Calculated properties

r²SCAN predicts that tin at the [1-10] tilt Σ3 (112) symmetric coincidence-site-lattice grain boundary in BCC W (W substitutional site, 1.4 Å off the boundary plane, 1 solute/0.74 nm²) (remark: this method missed its lab check) has an energy of the segregated solute minus that of the solute on a substitutional site in bulk W of -0.46 eV.